Fe2PtCo (Cmmm, #65) by PBEsol → mass per unit volume 12.41 g/cm^3, avg. NN distance r_NN 2.578 angstrom, lattice constant a 5.184 angstrom, unit-cell parameter b 7.214 angstrom, c 2.616 angstrom, mean bond length between the Co site and its 12 nearest neighbours 2.586 angstrom
PbZn4Se5 (R3m, #160) by PBEsol → mass per unit volume 5.755 g/cm^3, avg. NN distance r_NN 2.488 angstrom, lattice constant a 4.029 angstrom, c 53.19 angstrom, mean bond length between the Pb site and its 4 nearest neighbours 2.912 angstrom